Calculated properties

[DFT (PBEsol)] CaRh2GaSi in I4mm, at a pressure of 15 GPa: N(E) within ~0.2 eV of EF = 0.398 states/eV per atom
[DFT (PBEsol)] SrRuIrO6 in P312: N(E) within ~0.2 eV of EF = 0.461 states/eV per atom, DOS spin polarization near EF = 45.15 %, polycrystalline shear modulus in the Voigt-Reuss-Hill approximation = 37.24 GPa, E_VRH = 99.25 GPa, single-crystal elastic constant C11 = 219.0 GPa, single-crystal elastic constant C12 = 141.4 GPa
[vdW-DF-cx] SrNiCu2 in R3m: N(E) within ~0.2 eV of EF = 0.450 states/eV per atom, mean Fermi velocity ⟨vF⟩ = 5.386 10⁵ m/s
[HISS] Ca2Au2CoNiP4 in C222 (remark: doubtful: the cell isn't fully relaxed): N(E) within ~0.2 eV of EF = 0.140 states/eV per atom, DOS spin polarization near EF = 10.26 %, maximum atom-resolved spin moment = 1.886 μB